Simulation summary

TPSS predicts that Mg₆SiSnGe (Imm2) has an alloy formation enthalpy from the Immm parent compounds Mg₆SiGe₂ and Mg₆SiSn₂ of 6.918 meV atom⁻¹.